Computed values

bond-breaking step that turns adsorbed CHNHC into adsorbed CHNC plus hydrogen adatom on Co/Si-terminated CoSi2(110) by r2SCAN+rVV10//rev-vdW-DF2 (remark: the same calculation in rev-vdW-DF2 missed its lab check) -> ETS − EIS, with the adsorbed reactant as initial state 0.70 eV
clean (110) facet of RuAl, ordered monolayer of the sulfonic acid C4H10O3S (R-SO3H → RSO3* + ½ H2, R = butyl), 3.19 molecules per nm², 2 per cell by rev-vdW-DF2 (remark: this kind of calculation missed its lab check; r2SCAN+rVV10's magnetism here may be an artefact) -> monolayer height, measured from the uncoated surface's highest atom to the molecules' highest atom with H omitted 5.1 Å
uncovered (100) face of Si0.5Ge0.5, reconstructed into asymmetric dimers with primitive (2×2) periodicity, Zr atom (bonded to 4 Cl, and to 2 Ge of the surface) of intact adsorbed ZrCl4, coverage 0.82 per nm² by r2SCAN on r2SCAN+rVV10 geometries (remark: one random arrangement of the alloy; less sure, as electrons probably drifted into a level that the hole pulls down) -> Q_Bader of Zr (final state, incl. core-hole charge) 1.91 e, adsorbate's uptake of Bader electrons in response to core ionisation (overstates the charge transfer) 0.81
gaseous InCl(NMe2)2, name: chlorobis(dimethylamido)indium by binary-encounter-Bethe (BEB) theory on G0W0 levels//ωB97X-D3(BJ) (remark: not checked against measurements) -> kiz (Maxwellian, Te = 2 eV) 8.5e-16 m³/s, kiz (Maxwellian, Te = 3 eV) 5.9e-15 m³/s, kiz (Maxwellian, Te = 5 eV) 3.5e-14 m³/s, kiz (Maxwellian, Te = 10 eV) 1.8e-13 m³/s
N2H4* → NH2NH* + H* on Ru(0001) already carrying 9.8 × 10¹⁴ CO/cm², 1.02 nm² cell by harmonic transition-state theory on optB88-vdW//rev-vdW-DF2 (remark: the same calculation in rev-vdW-DF2 missed its lab check on clean surfaces' barriers) -> log₁₀ of the forward rate constant kf (s⁻¹) at 200 °C 1.8, log₁₀ of the forward rate constant kf (s⁻¹) at 300 °C 3.8, log₁₀ of the forward rate constant kf (s⁻¹) at 400 °C 5.2, log10 of the site-normalized backward rate constant in s⁻¹ at unit coverages, 300 °C -1.2
clean (111) face of Y2O3 in the bixbyite structure, etch step *OH + *OH → *O + H2O(g) (H2O forming from OH and a neighbouring OH; once the site has reacted with 2 HCl), 1.94 nm² cell by transition-state theory on rev-vdW-DF2//r2SCAN+rVV10 (remark: not checked against measurements; the initial surface may have a lower form; the products lie above the transition state; the saddle may be that of another motion) -> log10(k/s⁻¹) for barrier crossing at 25 °C -22.0, log10(k/s⁻¹) for barrier crossing at 250 °C -6.7, log10(k/s⁻¹) for barrier crossing at 600 °C 1.3
interfacial S in the Ir(111)/N-TaN(0001) coincidence interface (N-terminated TaN, WC structure type), one solute atom per 1.02 nm², matched at 16:13 surface cells, rotated by 13.9°, TaN strained by 2.7% and 2.7% by r2SCAN (remark: not checked against measurements; an idealized interface, with no sites tried inside the TaN; the fracture surfaces are metastable; the host has moments that may be an artifact) -> free-surface segregation energy of a substitutional solute in iridium, segregated to the Ir fracture surface (negative if bound) -4.98 eV
Cl on O's site in amorphous Ga-Zn oxide (Ga:Zn = 5:1) by HISS (remark: a learned potential made the glass; not checked against measurements) -> standard deviation over sites of the Fermi level, counted upwards from the conduction band minimum, at which the ion takes two electrons and parts into a neutral O vacancy and a distant ion (charge +1) 0.31 eV
hydroxylated α-Al2O3(0001), with 15.3 bridging OH per nm², band of the Al-O stretch of OH bonded to two Al (one mode per cell) at the reacting site after the step O-H* + SiCl4 → O-SiCl3* + HCl, 1.4 nm² cell by r2SCAN+rVV10 (remark: not checked against measurements; the product may have lower forms; less sure, as it couples to atoms that were held) -> infrared band strength per cell for out-of-plane polarisation 23 km/mol
amorphous gallium zinc oxide with an atomic Ga:Zn ratio of 1:1, O atom (bonded to 2 Ga and 1 Zn; 3.16 Å from the defect) at interstitial H (charge -1; as a hydroxyl; nearest metals Zn at 2.4 Å, Zn at 2.5 Å, Ga at 2.6 Å, Zn at 2.7 Å and Ga at 2.9 Å) by HSE06 on r2SCAN geometries (remark: such values missed their lab check; a learned potential made the glass; metals trap two of the electrons; the sign means little, as η is near 1) -> NQCC C_Q for ¹⁷O -5.72 MHz
the reaction TiCpCl3* + SiH3* → TiCpCl2* + SiH3Cl* on Si-terminated C49-TiSi2(021) (axes a < c < b) by RPBE//rev-vdW-DF2 (remark: this method puts whole depositions too far uphill; an adsorbed state has a lower form, perhaps behind a barrier; the surface itself rearranges) -> reaction energy for separately adsorbed reactants and products -0.32 eV
amorphous indium zinc oxide with an atomic In:Zn ratio of 1:5, H atom (neighbours Zn at 1.58 Å (which has 3 O), Zn at 1.81 Å (4 O), Zn at 2.16 Å (4 O); nearest O at 2.40 and 2.67 Å) at interstitial H (charge -1; as H on metal; nearest metals Zn at 1.6 Å, Zn at 1.8 Å, Zn at 2.2 Å, Zn at 3.3 Å and Zn at 3.3 Å) by r2SCAN (remark: such values missed their lab check, which had only other elements; a learned potential made the glass; usually not the lowest form at this charge; includes a lasting rearrangement of the glass) -> nuclear quadrupole coupling constant C_Q of ²H 0.058 MHz, EFG asymmetry parameter η 0.57
transition state of the gas-phase oxidative addition Cu(acac) + SiH2Cl2 → CuH(SiHCl2)(acac), triplet path; acac: acetylacetonate by ωB97X-D3(BJ) -> distance between the Si and H atoms of the bond being broken 1.52 Å, Mayer bond order of the scissile silicon–hydrogen bond 0.80, bond-forming Cu···Si distance 2.48 Å, Mayer bond index for the forming Cu-Si bond 0.70, bond-forming Cu···H distance 2.62 Å, Mayer bond index for the forming Cu-H bond 0.08
layered hexagonal (held flat) GaN with Zn on 12.5% of the cation sites and Ge on 12.5% of the cation sites, stress-free, one quasi-random Ga36Zn6Ge6N48 cell by r2SCAN+rVV10 -> volume per cation site 22.22 Å3, unit-cell c/a ratio 1.422
Si diffusion along the Σ5(310)[001] symmetric tilt GB in bcc W by r2SCAN (remark: this method missed its lab check) -> ΔE for moving the solute from its most stable bulk W site to the segregation site (negative = downhill) -1.13 eV
c-silicon, substitutional Bi paired with substitutional S, charge 0, spin 1/2, about Cs symmetry, nucleus: Si with 1 S at 2.30 Å and 3 Si at 2.33 to 2.36 Å, 4.0 Å from the atom with the most spin by HSE06 (remark: probably depends on the cell's size) -> Voronoi spin population of the atom 0.081 electrons, s-orbital spin population in the atom's PAW sphere 0.002 electrons, atomic p spin population ρp (PAW sphere) 0.025 electrons, atomic d spin population ρd (PAW sphere) 0.001 electrons
hydroxylated α-cristobalite SiO2(101) (single silanols, 4.9 OH/nm²), band of the skeletal bend at CH bonded to two C and Hf (mixed with the bend of CH bonded to two C and Hf; skeletal bend at Hf bonded to five C and three O; the higher in wavenumber of 2 such; 2 modes per cell) at the reacting site after the step O-Hf(C5H5)(NMe2)(OH)* + H2O → O-Hf(C5H5)(OH)2* + HNMe2 (earlier: HfCp(NMe2)3 binds at O-H and loses NMe2 as HNMe2, then H2O replaces the grafted group's NMe2 with OH, releasing HNMe2), 1.6 nm² cell by PBEsol (remark: such values missed their lab check in r2SCAN+rVV10; the product may have lower forms) -> harmonic band position averaged over modes with intensities as weights 830 cm⁻¹
zinc-blende gallium arsenide [#216], substitutional B impurity at the Ga site paired with H at an interstitial site, charge 0, spin 1/2, about C3v symmetry, nucleus: As with 4 Ga at 2.44 to 2.46 Å, 3.74 Å from the atom with the most spin, mean of 3 alike by r2SCAN on HSE06 geometries -> arsenic-75 quadrupolar coupling constant CQ -4.39 MHz, Voronoi spin population of the atom 0.027 electrons
Cu (copper) [#225], periodically ordered alloy containing 1 La_Cu per 16 Cu lattice sites, neutral Cu15La cell of symmetry Im-3m, in tension along [110], other stresses relaxed by r2SCAN -> [001] lateral strain at a longitudinal tensile strain of 6.2% -6.8 %, [001] lateral strain at a longitudinal tensile strain of 7.5% -8.4 %
amorphous InGaZnO4, O atom (neighbours Ga at 1.85 Å (which has 3 O), Ga at 1.86 Å (6 O), Zn at 1.99 Å (4 O); 3.16 Å from the defect) at an O vacancy holding one H (charge -1; as H on metal; the missing O was bonded to 2 Ga and 1 Zn; nearest metals Ga at 1.5 Å, Ga at 1.5 Å, Zn at 2.0 Å, Zn at 3.8 Å and In at 3.8 Å) by r2SCAN (remark: not checked against measurements; a learned potential made the glass; metals trap two of the electrons, and in HSE06 such forms are almost never as stable as charge +1; without the cell's charged background, about 0.2 eV higher per unit of positive charge; with the core hole its sign may differ) -> O 1s binding energy shift without final-state effects, relative to the O average in the defect-free film -0.34 eV, defect-induced initial-state shift in the O 1s binding energy of the same atom -0.38 eV
interstitial O near the interface of Al2O3 on cation-terminated In0.5Ga0.5As(001), 6.0 Å into the In0.5Ga0.5As from interface 2, the lower cation-terminated (001) face of In0.5Ga0.5As against Al2O3, bonded to 1 As + 1 Ga + 1 In at charge +2, bonded to 2 Ga + 2 In at charge -2 by r2SCAN (remark: one site in one model; its depth differs with its charge; the same calculation in HSE06 missed its lab check) -> effective Hubbard correlation energy U of the defect at charge +1 -0.21 eV
dimer-reconstructed Ge(100)-(2×1) surface with each dimer atom capped by one F, etch step (*Ge)2GeF2 + Cl(g) → (*Ge)GeClF2 + *Ge• (Cl• breaking the Ge-Ge back bond; once the site has reacted with 1 F2), 1.28 nm² cell by r2SCAN+rVV10 (remark: this method missed its lab check on barriers; no saddle was found; semilocal DFT tends to lower or remove radicals' barriers) -> transition-state energy relative to the initial state of the path 0.00 eV
HfO2 [Pca21], Al on Hf's site next to Ta on Hf's site, charge +1, spin 1/2, about C1 symmetry, nucleus: Hf with 7 O at 2.04 to 2.26 Å, 3.68 Å from the atom with the most spin by DD-PBE0 on HSE06 geometries (remark: the electron may be partly the host's own) -> Voronoi spin population of the atom -0.001 electrons
amorphous In-Ga-Zn oxide (In:Ga:Zn = 1:4:1), O atom (bonded to 3 In and 1 Ga; 3.23 Å from the defect) at interstitial H (charge -1; as H on metal; nearest metals In at 1.9 Å, Ga at 1.9 Å, Zn at 2.6 Å, Ga at 2.8 Å and Zn at 3.1 Å) by HSE06 on r2SCAN geometries (remark: such values missed their lab check; a learned potential made the glass; usually not the lowest form at this charge; includes a lasting rearrangement of the glass) -> NQCC C_Q for ¹⁷O 2.19 MHz